DFT results

WC predicts that ScCuSTe (space group Pmm2) (-3% strain along [001], no Poisson relaxation) has a calculated band gap Eg of 0.00 eV.
B3LYP predicts that HgGeNAs (space group P3m1) (using the HgSiNAs cell parameters) has a calculated band gap Eg of 0.00 eV.